DFT results

Crystal	Space group	Case	Theory	Remark	Result
YGa$_{2}$AlN$_{4}$	Cmm2, no. 35	-	BLYP	-	harmonic mean of the directional hole effective masses 1.520 m0
WMoTe4	C2/m	sheet, 1 layer	DFT (PBE)	-	harmonic mean of the directional hole effective masses 0.546 m0
La2Y2ScAl3O12	P-4	-	DFT (PBE)	-	harmonic mean of the directional hole effective masses 1.088 m0
α-quartz-type GaAsO4	P3121	-	DFT-LDA	doubtful	harmonic mean of the directional hole effective masses 3.402 m0
Ga3AlO6	Cm	-	r2SCAN meta-GGA	-	harmonic mean of the directional hole effective masses 3.408 m0
Al4SbAs2P	P-42m	-	DFT (PBEsol)	-	harmonic mean of the directional hole effective masses 0.223 m0; polycrystalline shear modulus in the Voigt-Reuss-Hill approximation 37.50 GPa; isotropic Young's modulus in the Voigt–Reuss–Hill (VRH) scheme 95.38 GPa; frequency of the highest optical mode at Γ in the computed cell 388.1 1/cm; ΔH$_{mix}$ relative to Al$_{4}$As$_{3}$P (P-43m) and Al$_{4}$Sb$_{3}$P (P-43m) 20.44 meV atom⁻¹
ordered Hf$_{0.5}$Zr$_{0.5}$Cl$_{4}$	P2, no. 3	-	PBE+D3(BJ)	doubtful	harmonic mean of the directional hole effective masses 1.991 m0
CsTlPb$_{2}$Br$_{6}$	Pmn2$_{1}$, no. 31	-	revPBE	doubtful	harmonic mean of the directional hole effective masses 2.623 m0
In$_{3}$Ga$_{3}$Se$_{2}$Te$_{4}$	Cm, no. 8	-	PBE+D3(BJ)	-	harmonic mean of the directional hole effective masses 0.302 m0
Sn$_{2}$Pb$_{5}$GeTe$_{2}$Se$_{6}$	Cm, no. 8	-	DFT-LDA	-	harmonic mean of the directional hole effective masses 0.381 m0
ordered Sc$_{0.75}$Ga$_{0.25}$N	C2/m, no. 12	-	DFT-LDA	-	harmonic mean of the directional hole effective masses 0.457 m0
Bi2Te3	R-3m	sheet, 3 layers	vdW-DF-cx	-	harmonic mean of the directional hole effective masses 0.392 m0
CsRbO$_{6}$Cl$_{2}$	R3m, no. 160	-	mBJ	doubtful	harmonic mean of the directional hole effective masses 6.748 m0
LaLuSc2Al4O12	C2/m	-	r2SCAN meta-GGA	-	harmonic mean of the directional hole effective masses 1.544 m0
sodium selenate	Fddd, no. 70	-	WC	doubtful	harmonic mean of the directional hole effective masses 3.679 m0
In$_{3}$GaSe$_{3}$S	Pm, no. 6	-	PBE+D3	-	harmonic mean of the directional hole effective masses 0.158 m0
YScGeSiO7	P1	-	r2SCAN meta-GGA	doubtful	harmonic mean of the directional hole effective masses 2.507 m0
SnHf$_{2}$TiO$_{8}$	P3m1, no. 156	-	MS2	-	harmonic mean of the directional hole effective masses 1.642 m0
Sn$_{3}$Ge$_{5}$S$_{4}$Se$_{4}$	Pm, no. 6	two-dimensional crystal, 1 monolayer	rev-vdW-DF2	-	harmonic mean of the directional hole effective masses 0.306 m0
Ge8S4TeSe3	Cm	-	revPBE	-	harmonic mean of the directional hole effective masses 0.305 m0
InGaAlAs3	Imm2	-	DFT (PBEsol)	doubtful: the gap is so narrow that the bands may be inverted	harmonic mean of the directional hole effective masses 0.051 m0
NaLi$_{3}$Ta$_{4}$O$_{12}$	R32, no. 155	-	DFT (PBEsol)	doubtful	harmonic mean of the directional hole effective masses 3.988 m0
gallium telluride	R3m, no. 160	two-dimensional crystal, 2-layer-thick film	SCAN	-	harmonic mean of the directional hole effective masses 1.095 m0
In$_{2}$GeSiO$_{7}$	Cm, no. 8	-	DFT (PBE)	doubtful	harmonic mean of the directional hole effective masses 1.688 m0
ordered InSe$_{0.75}$S$_{0.25}$	Pm, no. 6	-	PBE+D3(BJ)	-	harmonic mean of the directional hole effective masses 0.132 m0; polycrystalline shear modulus in the Voigt-Reuss-Hill approximation 15.04 GPa; isotropic Young's modulus in the Voigt–Reuss–Hill (VRH) scheme 38.16 GPa; ν$_{H}$ 0.269
ordered In$_{0.5}$Ga$_{0.5}$Se	R3m, no. 160	-	revPBE+D3(BJ)	-	harmonic mean of the directional hole effective masses 0.139 m0
scandium tantalate	C2/m, no. 12	-	r2SCAN meta-GGA	-	harmonic mean of the directional hole effective masses 7.028 m0
Zr$_{3}$TiCo$_{4}$Sb$_{4}$	P-43m, no. 215	-	r2SCAN meta-GGA	-	harmonic mean of the directional hole effective masses 1.290 m0; ΔH$_{mix}$ relative to TiCoSb (F-43m) and ZrCoSb (F-43m) 13.31 meV atom⁻¹
SnPtS$_{4}$	C2/m, no. 12	-	DFT-LDA	-	harmonic mean of the directional hole effective masses 0.506 m0
beta-quartz germanium dioxide	-	-	DFT-LDA	doubtful	harmonic mean of the directional hole effective masses 3.407 m0
SnHf2GeO8	P2	-	r²SCAN+rVV10	-	harmonic mean of the directional hole effective masses 1.826 m0
NaLi$_{2}$C$_{3}$	Imm2, no. 44	-	optB88-vdW	-	harmonic mean of the directional hole effective masses 2.717 m0